Calculated properties

Formula & Space group & Theory & Remark & E_form [eV atom⁻¹] \\
\hline
Np2Rh2Al & P4/mbm & optPBE-vdW & - & -0.39 \\
ScNbO4 & C2/c & MS2 & doubtful: it includes the strain energy of another functional's geometry & -3.27 \\
LaNi3PtAl6 & Amm2 & DFT-HSE06 & - & -0.77 \\
Li2PtF6 & Fm-3m & rSCAN & doubtful: it includes the strain energy of another functional's geometry & -2.06 \\